We ran r2SCAN on the Sc/AlGaAs2(110) interface and found that its interface energy is -2.23 J/m².

We ran r2SCAN on TiS on α-Ga2O3(0001) and found that its interface energy is -1.70 J/m².

We ran r²SCAN+rVV10 on Zr2N2S(0001) (P63/mmc) deposited on LiZnN(110) (F-43m) and found that its work of separation is 1.47 J/m², its shortest distance across is 1.94 Å and its interface dipole is 1.94 eV.

When the Nb3Se4/Si(111) interface is calculated with r2SCAN, the interface energy is 0.77 J/m².